Computed values

When amorphous Hf41Si11N48 with one Hf atom replaced by V (mean over sites) is calculated with PBEsol on r²SCAN geometries (remark: not checked against measurements; a learned potential made the glass; sites were chosen for an easy hop of the host's atom), the migration barrier into a neighboring Hf vacancy is 1.03 eV.

When a Si atom (bonded to 3 N at 1.72 to 1.75 Å and 1 Se at 2.29 Å; bonded to the added Se; 6.0 Å into the amorphous Si3N4 from the other interface) at an N dangling bond (backed by two Si) with Se in place of the N (charge +1; spin moment 1 μB; 5.5 Å into the amorphous Si3N4 from the interface) in a stack of SiO2/Si3N4 interface is calculated with hybrid DFT (HSE06) (remark: one small model of the interface), the ground-state IAO charge of Si is 1.31 e.

We ran DD-PBE0 on HSE06 geometries on the complex formed by substitutional F on the O site and substitutional Al on the Ti site in anatase (TiO2) (charge +1, spin 1/2, about C1 symmetry, nucleus: O with 1 Al at 1.84 Å and 2 Ti at 1.90 to 1.98 Å, 2.65 Å from the atom with the most spin) (remark: a lower, rearranged state exists) and found that its isotropic hyperfine parameter a for ¹⁷O is -8.69 MHz, its anisotropic ¹⁷O hyperfine coupling constant b (A∥ = a + 2b) is -8.07 MHz, its e²qQ/h for ¹⁷O is -1.11 MHz and its Voronoi atomic spin population ρ is 0.047 electrons.

When a surface Al atom (bonded to 3 N, and to Cl of the adsorbate; level with the adsorbate-free surface's top heavy atom; Al-N 1.84 to 1.95 Å, Al-adsorbate Cl 2.20 Å; one of 2 alike) beside intact adsorbed TaCl5 on bare AlN(10-10) surface (coverage 1.08 per nm²) is calculated with HSE06 ΔSCF on r²SCAN+rVV10 geometries (remark: its lab check passed, but had no case like this; partly dissociated, with a bond stretched by over 18%; its calibration, in a metal, may not carry over; at best metastable, as a reacted form is lower), the binding energy Eb of the aluminum 2p3/2 level with respect to the vacuum level of the surface without adsorbates (calibrated to one measured line) is 78.60 eV.

We ran hybrid DFT (HSE06) on Cl on O's site next to Ta on Zr's site in monoclinic ZrO2 (P21/c) (charge +1, spin 1/2, on the O site with 3 Zr at a mean 2.09 Å, about C1 symmetry, nucleus: Ta with 6 O at 2.03 to 2.20 Å and 1 Cl at 2.37 Å, part of the defect and with the most spin) (remark: transition-metal guests' couplings missed their lab check; the orbital term is left out, and may be large; the isotropic part lacks core polarization; in a test radical the isotropic part was over 25% off the all-electron value) and found that its anisotropic hf constant b(¹⁸¹Ta) (defined by A∥ = a + 2b) is 50.7 MHz.

We ran r²SCAN+rVV10 on GaMe3 adsorbed on fluorinated wurtzite ZnO(0001), with 5.6 bridging F per nm² (coverage 0.92 per nm², intact) (remark: not checked against measurements; the slab has an unscreened polarization field) and found that its binding energy to the surface (negative if bound) is -1.34 eV.

When the reaction La-O + H2 → La-H + H-O of one molecule with one La-O bond in amorphous LaAlO3 (at one 2.4 Å bond picked for a low transition state, with the attacked La bonded to 7 O, and the leaving O to 1 Al and 2 La at angles of 102° and 125° to the bond, before the molecule comes) is calculated with r²SCAN+rVV10 (remark: a learned potential made the glass), the Bader effective charge of the La being attacked is 2.18 e and the leaving O Bader charge is -1.51 e.

When Co(C5H7O2)(OH)(H2O)3⁺ (aq) (octahedral, singlet, ligand bound by 2 carbonyl O; ligand, in any protonation state: acetylacetonate) is calculated with ωB97M-V/SMD//B3LYP-D4 with 12 explicit outer waters, the summed IAO partial charge of the outer waters is 0.26 e.

We ran DFT (PBEsol) on antipolar orthorhombic (Pbca) ZrO2 with uncompensated vacancies on 3.12% of the O sites (clamped to the polar phase's (001) plane at +2% biaxial strain, in its own lowest orientation, Zr32O62 cell) (remark: not checked against measurements) and found that its pseudocubic lattice parameter, shortest axis is 4.932 angstrom, its intermediate axis length of the pseudocubic unit cell is 5.153 angstrom and its long-axis lattice parameter of the pseudocubic cell is 5.359 angstrom.

We ran r²SCAN ΔSCF on the complex formed by interstitial H and substitutional S on the N site in BN (F-43m, #216) (charge 0, atom: N with 4 B at 1.54 to 1.57 Å, 1.9 Å from the defect) (remark: such values missed their lab check) and found that its N 1s binding energy shift with respect to the pristine bulk is -0.46 eV, its N 1s BE shift due to initial-state effects, relative to the perfect lattice is -0.31 eV and its core-hole screening component of the nitrogen 1s XPS chemical shift vs. the defect-free crystal is -0.15 eV.

We ran r²SCAN+rVV10 on the band of the bend of GeH bonded to Ge and two Si (2 modes per cell) at the reacting site before the step Br* + H* → HBr(g) (at the two atoms of one dimer (Ge-Br and Ge-H)) on Si(001)-(2×1):H surface (termination intact outside the sites involved) (2.4 nm² cell) and found that its harmonic wavenumber of the lowest mode in the band is 544 1/cm and its harmonic wave number of the uppermost mode in the band is 570 1/cm.

When a C atom (in a molecule with no bond to the surface; bonded to H and 2 C; one of 5 alike) of intact adsorbed benzaldehyde on (0001)-oriented α-Al2O3 with its surface hydroxylated to 15.3 bridging OH per nm² (coverage 0.73 per nm²) is calculated with r²SCAN ΔSCF on r²SCAN+rVV10 geometries (remark: not checked against measurements; less sure, as electrons probably drifted into a level that the hole pulls down), the core-level C 1s binding-energy shift (relative to C bonded to H and 2 C in gaseous benzaldehyde, a mean over 5 such atoms) is -1.14 eV and the final-state (screening) part of the C 1s shift (relative to C bonded to H and 2 C in gaseous benzaldehyde, a mean over 5 such atoms) is -0.97 eV.